{"compound": "sapphire (Al2O3)", "system": "V(Al), charge 0, spin 3/2, about C3 symmetry, nucleus: Al with 6 O at 1.84 to 1.99 Å, 1.87 Å from the atom with the most spin, mean of 3 alike", "method": "hybrid DFT (HSE06)", "remark": "the ground state is unsure; the isotropic part lacks core polarization", "a_iso(²⁷Al) [MHz]": -6.63, "axial hyperfine coupling constant b of ²⁷Al with A∥ = a + 2b [MHz]": 0.43}
{"compound": "wurtzite AlN", "space_group": "P63mc", "system": "interstitial C, charge +1, spin 1/2, about Cs symmetry, nucleus: Al with 4 N at 1.86 to 1.90 Å, 4.46 Å from the atom with the most spin, mean of 2 alike", "method": "hybrid DFT (HSE06)", "remark": "the isotropic part lacks core polarization", "a_iso(²⁷Al) [MHz]": 6.25, "axial hyperfine coupling constant b of ²⁷Al with A∥ = a + 2b [MHz]": 0.53}